Computed values

At the r²SCAN+rVV10 on r²SCAN geometries level, the recoil ejection of SiCl from the surface of Si(111), with one H on each top Si atom, then modified (H replaced by Cl: 2.6 per nm²) (kick along the outward normal to the group SiCl as a whole, which has 3 Si-Si bonds to the surface and whose Si lies 2.08 Å below the highest atom, 1.15 nm² cell at 0 K) (remark: the same calculation in r2SCAN missed its lab check on differences between elements' cohesive energies) shows a neutral SiCl removal energy at frozen geometry of 6.53 eV.